DFT results

GGA-PBEsol predicts that Sc2TaVO8 (space group I-4, #82) (biaxially strained by -3% in the (001) plane, cell otherwise fixed) has a harmonic mean of the directional hole effective masses of 1.882 m_e, an energy relative to the unstrained structure of 30.60 meV/atom and a ⟨σ∥⟩ (tension positive) of -16.67 GPa.
WC gives Be2ZnCd3Se6 (space group P1) a harmonic mean of the directional hole effective masses of 0.267 m_e.
GGA-PBEsol gives ScGaBN3 (space group P-3m1) a harmonic mean of the directional hole effective masses of 1.020 m_e.
GGA-PBE predicts that Ba2ZrTiO6 (space group Pmm2, #25) (biaxial ε∥ = -2%, (001) plane) (remark: doubtful) has a harmonic mean of the directional hole effective masses of 1.270 m_e.
GGA-PBEsol predicts that Ruddlesden–Popper Li2SrNb2O7 (space group I4/mmm, #139) (biaxial ε∥ = -1.5%, (001) plane) (remark: doubtful: the differences between the cells may be largely numerical noise or rounding) has a harmonic mean of the directional hole effective masses of 1.624 m_e.
PBE+U predicts that Hf2ZrTiS8 (space group I-4, #82) has a harmonic mean of the directional hole effective masses of 0.540 m_e.
WC gives LuGa2AlO6 (space group R3, #146) a harmonic mean of the directional hole effective masses of 2.009 m_e.
GGA-PBE predicts that defect chalcopyrite CdGa2Se4 (space group I-4) has a harmonic mean of the directional hole effective masses of 0.318 m_e.